Computed values

- α-cristobalite SiO2(101) surface with a single-silanol density of 4.9 nm⁻², reaction O-SiH3* + H2O2 → O-SiH2(OH)* + H2O (oxidant's insertion; following O-H* + SiH3(NiPr2) → O-SiH3* + HNiPr2; the grafted Si is bonded to one O of the surface), 1.63 nm² supercell: rev-vdW-DF2//r2SCAN+rVV10 (remark: not checked against measurements) barrier height referenced to the adsorbed state 0.55 eV